Simulation summary

crystal, system, method, remark, result
phosphosilicate glass with one P to eight Si (modelled as Si32P4O74), "reaction P-O + HF → P-F + H-O of one molecule with one P-O bond, at one 1.57 Å bond picked as typical, with the attacked P bonded to 4 O, and the leaving O to 1 P and 1 Si at an angle of 132° to the bond, in the product", r²SCAN+rVV10, the glass is a bond-switching model, Bader charge on P at the site of attack 3.79 e; net Bader charge on the departing O -1.46 e; partial charge (Bader) on the molecule's F -0.82 e; atoms-in-molecules (AIM) net charge of the transferred hydrogen 0.66 e
BPSG dielectric containing three boron and two phosphorus atoms per 14 silicon atoms (represented by Si28B6P4O75), "reaction P=O + NH3 → P(NH2)-OH of one molecule with one P=O bond, at one 1.46 Å bond picked for a low product, with the attacked P bonded to 4 O, and the double bond's O to 1 P, at the transition state", r²SCAN+rVV10, the glass is a bond-switching model, Bader charge on P at the site of attack 3.72 e; net Bader charge on the double-bond oxygen -1.42 e; partial charge (Bader) on the molecule's N -1.46 e; atoms-in-molecules (AIM) net charge of the transferred hydrogen 0.58 e